Calculations on the conversion of aqueous [Al(C₅H₇O₂)(H₂O)₄]²⁺ to [Al(C₅H₇O₂)₂(H₂O)₂]⁺ with uptake of one C₅H₇O₂⁻ and loss of 2 H₂O (ligand, in any protonation state: acetylacetonate) with ωB97M-V/SMD//B3LYP-D4 with no outer waters (remark: this method missed its lab check; the method's mean absolute error on like measurements is 8.1 log units) yield a log K for binding at 25 °C of 20.9 and a ΔrG° at 25 °C of -119.5 kJ/mol. With ωB97M-V/SMD//B3LYP-D4 with 12 explicit outer waters, we obtain for the aqueous-phase complex formation equilibrium [Ce(H₂O)₈]³⁺ + C₂H₄NO₂⁻ ⇄ [Ce(C₂H₄NO₂)(H₂O)₇]²⁺ + H₂O (ligand, in any protonation state: glycinate) (remark: this method missed its lab check; the method's mean absolute error on like measurements is 1.8 log units) a log K for binding at 25 °C of 5.9 and a ΔrG° at 25 °C of -33.8 kJ/mol. Calculations on the aqueous equilibrium [Zn(NH3)4]²⁺ + NH3 ⇌ [Zn(NH3)5]²⁺ with PBE0-D3(BJ)/SMD//B3LYP-D4 with 12 explicit outer waters (remark: the same calculation in ωB97M-V/SMD missed its lab check; the method's mean absolute error on like measurements is 2.2 log units) yield a log K for binding at 25 °C of 0.5. With ωB97M-V/SMD//B3LYP-D4 with no outer waters, we obtain for SO₃²⁻ coordination to aqueous [Cu(H₂O)₄]⁺ forming [Cu(SO₃)(H₂O)]⁻ with loss of 3 H₂O (ligand, in any protonation state: sulfite) (remark: this method missed its lab check; the method's mean absolute error on like measurements is 8.1 log units) a log K for binding at 25 °C of 13.7 and a ΔrG° at 25 °C of -78.0 kJ/mol. Calculations on the aqueous-phase complex formation equilibrium [Ga(H₂O)₆]³⁺ + C₆H₄N₃⁻ ⇄ [Ga(C₆H₅N₃)(OH)(H₂O)₄]²⁺ + H₂O (ligand, in any protonation state: benzotriazole) with ωB97M-V/SMD//B3LYP-D4 with no outer waters (remark: this method missed its lab check; the method's mean absolute error on like measurements is 8.1 log units) yield a log K for binding at 25 °C of 16.0 and a ΔrG° at 25 °C of -91.4 kJ/mol. With ωB97M-V/SMD//B3LYP-D4 with 12 explicit outer waters plus a DLPNO-CCSD(T) correction found without them, we obtain for the ligand-exchange equilibrium [Bi(H₂O)₈]³⁺ + C₂H₄NO₂⁻ ⇄ [Bi(C₂H₅NO₂)(OH)(H₂O)₃]²⁺ + 4 H₂O in aqueous medium (ligand, in any protonation state: glycinate) (remark: the same calculation in ωB97M-V/SMD missed its lab check; the method's mean absolute error on like measurements is 2.3 log units) a log K for binding at 25 °C of 13.1. With ωB97M-V/SMD//B3LYP-D4 with 12 explicit outer waters, we obtain for [Ru(H₂O)₆]²⁺(aq) + C₆H₅N₃(aq) ⇌ [Ru(C₆H₅N₃)(H₂O)₅]²⁺(aq) + H₂O (ligand, in any protonation state: benzotriazole) (remark: this method missed its lab check; the method's mean absolute error on like measurements is 1.8 log units; a structure keeps a stray imaginary mode) a log K for binding at 25 °C of 7.7 and a ΔrG° at 25 °C of -43.8 kJ/mol. Calculations on the aqueous equilibrium [InF2(H2O)4]⁺ + F⁻ ⇌ [InF3(H2O)4] with r2SCAN-D4/SMD//B3LYP-D4 with no outer waters (remark: the same calculation in ωB97M-V/SMD missed its lab check; the method's mean absolute error on like measurements is 8.8 log units; a structure keeps a stray imaginary mode) yield a log K for binding at 25 °C of 15.0. With ωB97M-V/SMD//B3LYP-D4 with no outer waters, we obtain for the aqueous equilibrium [Ba(H2O)9]²⁺ + HO2⁻ ⇌ [Ba(HO2)(H2O)8]⁺ + H2O (ligand, in any protonation state: peroxide) (remark: this method missed its lab check; the method's mean absolute error on like measurements is 8.1 log units) a log K for binding at 25 °C of 3.2 and a ΔrG° at 25 °C of -18.3 kJ/mol. Calculations on the addition of NH₃ to [Zn(NH₃)₅]²⁺ to form [Zn(NH₃)₆]²⁺ in aqueous solution with r2SCAN-D4/SMD//B3LYP-D4 with no outer waters (remark: the same calculation in ωB97M-V/SMD missed its lab check; the method's mean absolute error on like measurements is 8.8 log units) yield a log K for binding at 25 °C of -1.1. With ωB97M-V/SMD//B3LYP-D4 with 12 explicit outer waters, we obtain for the aqueous equilibrium [Ni(C2H3N3)(H2O)5]²⁺ + C2H3N3 ⇌ [Ni(C2H3N3)2(H2O)4]²⁺ + H2O (ligand, in any protonation state: 1,2,4-triazole) (remark: this method missed its lab check; the method's mean absolute error on like measurements is 1.8 log units) a log K for binding at 25 °C of 3.8 and a ΔrG° at 25 °C of -22.0 kJ/mol. With r2SCAN-D4/SMD//B3LYP-D4 with no outer waters, we obtain for the aqueous-phase complex formation equilibrium [Fe(H₂O)₆]³⁺ + C₂H₂N₃⁻ ⇄ [Fe(C₂H₃N₃)(OH)(H₂O)₄]²⁺ + H₂O (ligand, in any protonation state: 1,2,3-triazole) (remark: the same calculation in ωB97M-V/SMD missed its lab check; the method's mean absolute error on like measurements is 8.8 log units) a log K for binding at 25 °C of 23.6.